Simulation summary

We ran DFT (PBEsol) on orthorhombic IrZrSi(100) surface in #62 (6.5 Å thick) and found that its surface energy is 2.72 J/m2. We ran DFT-LDA on the (110) surface of HfCrFeAl in F-43m (6.5 Å film) (remark: doubtful: it includes the strain energy of another functional's geometry) and found that its surface energy is 2.74 J/m2. We ran MS-PBEl on tetragonal AgIr₂Mg₃(110) surface in #123 (6.7 Å thick) (remark: doubtful: it includes the strain energy of another functional's geometry) and found that its surface energy is 1.62 J/m2. When tetragonal Mn₃TaTi₂(110) surface in #123 (6.3 Å thick) is calculated with SevenNet-0 (machine-learned potential), the surface energy is 2.64 J/m2. We ran DFT (PBEsol) on tetragonal Ni₃Mn(100) surface in #139 (7.0 Å thick) (remark: not the ground state) and found that its surface energy is 2.52 J/m2. When tetragonal Zn₂BaAsSb(100) surface in #129 (9.7 Å thick) is calculated with mBEEF (remark: doubtful: it includes the strain energy of another functional's geometry), the surface energy is 0.45 J/m2. We ran DFT (PBEsol) on tetragonal Pd₂ScLa(110) surface in #123 (9.5 Å thick) and found that its surface energy is 0.97 J/m2. When monoclinic BiSnIn₃(001) surface in #12 (10.6 Å thick) is calculated with DFT (PBEsol), the surface energy is 0.43 J/m2. We ran r2SCAN meta-GGA on the (010) surface of PbSn2Te3 in Immm (12.7 Å film) and found that its surface energy is 0.17 J/m2. We ran r2SCAN meta-GGA on cubic Co₆Hf₂B(111) surface in #225 (8.6 Å thick) and found that its surface energy is 2.57 J/m2. When the (100) surface of CaSnS2 in P4/nmm (8.1 Å film) is calculated with DFT (PBEsol), the surface energy is 0.48 J/m2. We ran DFT (PBEsol) on tetragonal Ru₂YbSi₂(100) surface in #139 (4.1 Å thick) and found that its surface energy is 2.26 J/m2. We ran WC on orthorhombic ZnBaOS(110) surface in #29 (10.2 Å thick) (remark: doubtful: it includes the strain energy of another functional's geometry) and found that its surface energy is 0.58 J/m2. We ran r2SCAN meta-GGA on rhombohedral CoRh₄(101̄1) surface in #166 (4.6 Å thick) (remark: doubtful) and found that its surface energy is 2.41 J/m2. We ran PET-OMAD-S (machine-learned potential) on hexagonal InNb₄B₂P(112̄0) surface in #187 (6.5 Å thick) and found that its surface energy is 2.66 J/m2. We ran optPBE-vdW on trigonal VTaN(112̄0) surface in #156 (7.5 Å thick) (remark: doubtful: it includes the strain energy of another functional's geometry) and found that its surface energy is 2.90 J/m2. When the (010) surface of CaSn2Te3 in Immm (9.4 Å film) is calculated with r2SCAN meta-GGA, the surface energy is 0.30 J/m2. We ran HSE06 hybrid DFT on tetragonal Al₄Ni₂PtIr(100) surface in #107 (6.1 Å thick) (remark: doubtful: it includes the strain energy of another functional's geometry) and found that its surface energy is 1.76 J/m2. We ran r2SCAN meta-GGA on monoclinic Nb₂Ti₂C₃(001) surface in #12 (15.8 Å thick) and found that its surface energy is 2.57 J/m2. We ran PET-OMAD-S (machine-learned potential) on trigonal Cu₂YLiP₂(101̄0) surface in #164 (13.6 Å thick) and found that its surface energy is 1.64 J/m2. We ran r²SCAN+rVV10 on the (110) surface of TaMoNiAl in F-43m (8.7 Å film) and found that its surface energy is 2.57 J/m2. When orthorhombic Hf₃CSb(100) surface in #63 (3.5 Å thick) is calculated with MS0 (remark: doubtful: it includes the strain energy of another functional's geometry), the surface energy is 2.03 J/m2. When the (110) surface of RhSn4 in I41/acd (8.9 Å film) is calculated with r2SCAN meta-GGA, the surface energy is 0.68 J/m2. When rhombohedral SnPbPo₂(101̄0) surface in #166 (8.0 Å thick) is calculated with optB88-vdW (remark: doubtful: it includes the strain energy of another functional's geometry), the surface energy is 0.43 J/m2. We ran r2SCAN meta-GGA on orthorhombic NaC(010) surface in #71 (13.5 Å thick) and found that its surface energy is 0.57 J/m2. When tetragonal Pt₄Fe(100) surface in #87 (12.2 Å thick) is calculated with r2SCAN meta-GGA, the surface energy is 2.28 J/m2. We ran r²SCAN+D3(BJ)-ATM on trigonal SnCaTeO₆(112̄0) surface in #149 (5.3 Å thick) (remark: doubtful: it includes the strain energy of another functional's geometry) and found that its surface energy is 1.52 J/m2. We ran PBEsol+D3(BJ) on monoclinic B₃PAsSb(010) surface in #8 (5.1 Å thick) (remark: doubtful: it includes the strain energy of another functional's geometry) and found that its surface energy is 2.02 J/m2. We ran DFT (PBEsol) on tetragonal SnCs₂Cl₃Br(100) surface in #107 (8.2 Å thick) and found that its surface energy is 0.13 J/m2. When the (100) surface of Ruddlesden-Popper Ba2ZrO4 in I4/mmm (8.3 Å film) is calculated with HSE06 hybrid DFT, the surface energy is 0.85 J/m2. When β-SnLi(001) surface (17.1 Å thick) is calculated with r²SCAN+SOC (remark: doubtful: it includes the strain energy of another functional's geometry), the surface energy is 0.68 J/m2. We ran DFT (PBEsol) on the (100) surface of MgSbSe2Br in C2/m (13.0 Å film) and found that its surface energy is 0.27 J/m2.